Computed values

| crystal | symmetry | system | method | remark | result |
|---|---|---|---|---|---|
| Be2(BO3)(OH) | Pbca | electron transport | r2SCAN with spin–orbit coupling | - | thermoelectric power at 900 K and a carrier density of 1e+18 cm⁻³ -562 μV K⁻¹; thermoelectric power at 900 K and a carrier density of 1e+19 cm⁻³ -365 μV K⁻¹; thermoelectric power at 900 K and a carrier density of 1e+20 cm⁻³ -182 μV K⁻¹ |
| ε-VO(PO4) | Cc | - | r2SCAN meta-GGA | signs depend on the cell's orientation | piezoelectric polarisation per unit strain, e31 0.15 C/m²; piezoelectric polarisation per unit strain, e32 0.07 C/m²; piezoelectric polarisation per unit strain, e33 0.80 C/m²; piezoelectric polarisation per unit strain, e35 0.40 C/m² |
| BOS | P1 | - | r2SCAN with spin–orbit coupling | The undoped crystal's own electrons and holes change the coefficient by 10 μV/K or more up to 10¹⁸ per cm³ at 900 K, and the second set's often at heavier doping and lower temperature too. Those values hang on the gap, and on giving electrons and holes the same relaxation time. r2SCAN usually makes a gap too narrow. HSE06 gives these bands a gap of 2.17 eV | undoped Seebeck coefficient along the best-conducting direction at 900 K -714 μV K⁻¹; undoped Seebeck coefficient along the second-best conducting direction at 900 K 873 μV K⁻¹; thermopower S at 900 K (undoped, direction of third-highest electrical conductivity) 788 μV K⁻¹ |
| Sr2Hf7O16 | R-3 | - | r2SCAN meta-GGA | - | electronic part of the relative permittivity (εel) 4.23; ionic permittivity 13.7; refractive index (RI) 2.06; Δn 0.025; sub-bandgap reflectance 0.120; electronic polarizability 38.8 Å³ per formula unit |
| Ba2CoUO6 | Fm-3m | - | r2SCAN+U | has imaginary modes; without LO-TO splitting | maximum zone-center phonon frequency (no LO-TO splitting) 734 cm-1 |
| SeO2 | P4_12_12 | - | r2SCAN meta-GGA | - | NLO coefficient d_powder 0.00 pm/V; d_max for E(2ω) ∥ E(ω) 0.00 pm/V |
| Ca6MnN5 | P63/mcm | at 300 K | r2SCAN meta-GGA | - | heat-carrier mean free path (median) 25 nm; median vg (heat carriers) 3.7 km s⁻¹; median τph (heat carriers) 5.7 ps |
| ZnTa2O6 | P321 | T = 300 K | r2SCAN meta-GGA | - | heat-carrier mean free path (median) 49 nm; median vg (heat carriers) 2.9 km s⁻¹; median τph (heat carriers) 16 ps |
| orthorhombic Li2NiO2 | - | T = 300 K | r2SCAN+U | - | median vg of heat-carrying phonons along the κ_max direction 4.6 km s⁻¹; median phonon scattering time for heat-carrying modes in the direction of best heat conduction 7.4 ps |
| Sc2GaN | R-3m | - | r2SCAN meta-GGA | - | intrinsic resistivity at 300 K 31.0 μΩ·cm |
| LaI | P63/mmc | - | r2SCAN+rVV10 | - | axial strain εa (%) at a volume strain of 1% 0.36; per cent change in c-axis length for a unit-cell volume change of 1 per cent 0.29 |
| CdZn4Te4S | Imm2 | electrons | r2SCAN with spin–orbit coupling | - | thermoelectric power at 600 K and a carrier density of 1e+18 cm⁻³ -322 μV K⁻¹; thermoelectric power at 600 K and a carrier density of 1e+19 cm⁻³ -146 μV K⁻¹; thermoelectric power at 600 K and a carrier density of 1e+20 cm⁻³ -58 μV K⁻¹ |
| VMoF6 | R-3 | - | r2SCAN+U | - | phonon free energy at 50 K 55 meV atom⁻¹; phonon free energy at 100 K 54 meV atom⁻¹; phonon free energy at 200 K 43 meV atom⁻¹; phonon free energy at 298 K 24 meV atom⁻¹; phonon free energy at 600 K -73 meV atom⁻¹; phonon free energy at 1000 K -258 meV atom⁻¹ |
| half-Heusler ScPtBi | - | - | r2SCAN meta-GGA | - | average phonon frequency ⟨ω⟩ 137 cm-1; first-moment Debye temperature 263 K; widest phononic band gap 55 cm-1; phonon zero-point energy EZP 25.5 meV atom⁻¹; specific heat cv at 298 K 0.160 kJ/(kg K) |
| Si2BP | I-42d | - | r2SCAN meta-GGA | signs depend on the cell's orientation | piezoelectric polarisation per unit strain, e14 0.19 C/m²; piezoelectric polarisation per unit strain, e36 0.22 C/m² |
| CsYZnSe3 | Cmcm | T = 600 K | r2SCAN+rVV10 | - | median vg of heat-carrying phonons along the κ_max direction 1.4 km s⁻¹; median phonon scattering time for heat-carrying modes in the direction of best heat conduction 3.7 ps |
| Ag2In2SiSe6 | Cc | - | r2SCAN+rVV10 and r2SCAN | - | max. longitudinal piezo coefficient e 0.38 C/m²; max. longitudinal piezo coefficient d 9.0 pC/N; maximum shear piezoelectric coefficient d 13.1 pC/N; hydrostatic d coefficient magnitude 2.8 pC/N; maximum longitudinal g coefficient 86.2 mV m/N; largest squared electromechanical coupling coefficient for thickness vibration 2.3 % |
| Sr2CaBiN | P4/mmm | at 600 K | r2SCAN+rVV10 | - | phonon frequency below which 50% of the heat is carried for a grain size of 100 nm 86 cm-1; phonon frequency below which 90% of the heat is carried for a grain size of 100 nm 317 cm-1 |
| MgAlON | Pca2_1 | T = 600 K | r2SCAN meta-GGA | - | heat-carrier mean free path (median) 44 nm; median vg (heat carriers) 4.7 km s⁻¹; median τph (heat carriers) 7.9 ps |
| La3SbO3 | C2/m | T = 600 K | r2SCAN meta-GGA | - | κ_lat 1.4 W/m-K; lattice thermal conductivity without isotope scattering 1.4 W/m-K; phonon thermal conductivity for a grain size of 100 nm 1.2 W/m-K; lattice thermal diffusivity 0.77 mm²/s; isochoric heat capacity Cv 1.81 MJ/(m³ K); heat-capacity-weighted relative anharmonic linewidth (% of phonon frequency) 7.2 |
| CdBeTe2 | I-42d | electron transport | HSE06 with spin–orbit coupling | - | thermoelectric power at 600 K and a carrier density of 1e+18 cm⁻³ -587 μV K⁻¹; thermoelectric power at 600 K and a carrier density of 1e+19 cm⁻³ -392 μV K⁻¹; thermoelectric power at 600 K and a carrier density of 1e+20 cm⁻³ -217 μV K⁻¹; thermoelectric power at 600 K and a carrier density of 1e+21 cm⁻³ -93 μV K⁻¹ |
| CuMg2GaSe4 | I-42m | valence-band holes | HSE06 with spin–orbit coupling | - | thermoelectric power at 900 K and a carrier density of 1e+18 cm⁻³ 754 μV K⁻¹; thermoelectric power at 900 K and a carrier density of 1e+19 cm⁻³ 556 μV K⁻¹; thermoelectric power at 900 K and a carrier density of 1e+20 cm⁻³ 361 μV K⁻¹; thermoelectric power at 900 K and a carrier density of 1e+21 cm⁻³ 183 μV K⁻¹ |
| AgGaO2 | Pna2_1 | - | r2SCAN meta-GGA | signs depend on the cell's orientation | purely electronic Pockels coefficient r33 19.9 pm/V; purely electronic Pockels coefficient r23 -1.63 pm/V; purely electronic Pockels coefficient r42 -1.62 pm/V; purely electronic Pockels coefficient r13 -1.27 pm/V; purely electronic Pockels coefficient r51 -1.23 pm/V |
| LaOsSi3 | I4mm | - | r2SCAN meta-GGA | - | phonon energy ħω below which 50% of the resistivity ρ(77 K) arises 15 meV |